EuHgPb (P63mc)
functional: HSEsol
net magnetic moment: 2.34 μB per atom

Fe3Ni5Pt2(110) surface (P4/mmm), thickness t = 5.5 Å
functional: PBEsol
net magnetic moment: 1.28 μB per atom

Co2Mn5(110) surface (C2/c), thickness t = 7.9 Å
functional: SOGGA
remark: doubtful
net magnetic moment: 0.22 μB per atom

CoRu4, (0001) thin film, t_film ≈ 11 Å, surface ∥ parent {111}_cubic, outermost Ru → Cu
functional: PBEsol+SOC
remark: doubtful
net magnetic moment: 0.23 μB per atom

As2MnPdSr(100) surface (I-4m2), thickness t = 4.2 Å
functional: HSE06
net magnetic moment: 0.71 μB per atom

CrF6La(001) surface (Fm-3m), thickness t = 12.6 Å
functional: r2SCAN
net magnetic moment: 0.38 μB per atom

Co2Fe3Ni3 (P4mm)
functional: r2SCAN
net magnetic moment: 1.76 μB per atom

Co2CuNi2, (10-10) thin film, ≈8-Å-thick layer with the outermost Ni substituted by Pt, indices in the ordered crystal's lattice basis
functional: HSE06
net magnetic moment: 1.06 μB per atom

Fe2Co2Al7 (C2/m), (010) surface, 3.7 Å film
functional: PBEsol
net magnetic moment: 0.50 μB per atom

CuNi2(101) surface (I41/amd), thickness t = 10.3 Å
functional: r2SCAN+rVV10
net magnetic moment: 0.42 μB per atom

UAs2 (P4/nmm)
functional: HSE06
net magnetic moment: 0.65 μB per atom

TlCoBiCl6 (P312), (11-20) surface, 13.4 Å film
functional: PBEsol
net magnetic moment: 0.33 μB per atom

Co3Fe5NiPd (P4mm)
functional: vdW-DF
net magnetic moment: 1.96 μB per atom

AlO6RuSr (P312)
functional: HSEsol
net magnetic moment: 0.11 μB per atom

Hf2Mn2S8Zr (C2)
functional: HSE06
net magnetic moment: 0.77 μB per atom

Cu4Ge2Mn3, (10-10) thin film, ≈12-Å-thick layer with the outermost Cu substituted by Pd, indices in the ordered crystal's lattice basis
functional: HSE06
net magnetic moment: 1.33 μB per atom